First-principles data

| Crystal | Symmetry | experimental value | Functional | Result |
|---|---|---|---|---|
| tetragonal LiYO2 | I41/amd | - | r2SCAN+rVV10 | computed band gap 5.08 eV |
| PaGeSb | P4/nmm, tetragonal | - | r2SCAN | root-mean-square band velocity at EF 4.82 10⁵ m/s; plasma energy ratio max(ħω_p)/min(ħω_p) 1.67 |
| NaLi5As2 | P4/mmm | - | HSE06 | computed band gap 1.51 eV |
| aurous chloride | I4₁/amd, tetragonal | - | HSE06 | computed band gap 2.14 eV |
| RbScSn₂O₆ | C2/m, monoclinic | - | r2SCAN+rVV10 | formation energy -2.42 eV atom⁻¹ |
| Cs2AgCl | R-3m | - | r2SCAN | high-frequency dielectric constant 3.46; frequency of the lowest-lying optical mode 43 cm-1; highest Γ-point phonon frequency including LO–TO splitting 134 cm-1; frequency of Ag vibrating in phase with its periodic images 46 cm-1 |
| YPaPoO6 | Cmcm | - | HSE06 | computed minimum direct band gap 3.86 eV |
| RbCl₅ | Fmm2, orthorhombic | - | r2SCAN | magnetic moment 0.00 μ_B/atom |
| Fe2CuGe | P4/mmm | - | r2SCAN | largest site-resolved magnetic moment 2.80 Bohr magnetons; magnetization 0.00 T; absolute DOS spin polarization at EF 0.0 %; energetic preference for ferromagnetism over the lowest-lying alternative ordering -15 meV per magnetic atom |
| SrCdGe₂O₆ | R3, rhombohedral | - | r2SCAN | computed minimum direct band gap 2.98 eV |
| ilmenite-type zinc metasilicate | R3̄, rhombohedral | ZnSiO3 (phase not stated): formation enthalpy -1262 kJ/mol | r2SCAN+rVV10 | formation energy -2.44 eV atom⁻¹ |
| Li₂MgSnTe₄ | P2/m, monoclinic | - | r2SCAN+rVV10 | crystal density 5.28 g/cm³; energy relative to competing phases 69 meV per atom; atomisation energy per atom 3.03 eV atom⁻¹; density of states at the Fermi level 0.36 per eV per atom |
| tetratitanium heptaoxide | C2/m, monoclinic | Ti4O7 (triclinic, P-1): density 4.32 g/cm³ (X-ray density) | r2SCAN+U | crystal density 4.09 g/cm³; energy relative to competing phases 26 meV per atom |
| Ga₃AsP₂ | Imm2, orthorhombic | - | HSE06 | computed minimum direct band gap 2.26 eV |
| YMg₂ZnN₃ | P6₃/mmc, hexagonal | - | r2SCAN | formation energy -1.03 eV atom⁻¹ |
| ordered Hg₀.₂₅Zn₀.₇₅O | I4̄m2, tetragonal | - | r2SCAN+rVV10 | crystal density 6.93 g/cm³; energy relative to competing phases 78 meV per atom; atomisation energy per atom 3.43 eV atom⁻¹ |